Calculated properties

At the HSE06+D3(BJ) level, As substituting for S (next to 1 Hf and 2 Ta) in HfTa2Pt2S10 (P-1) (1 in 20) shows an energy of substitution of 1.9 eV.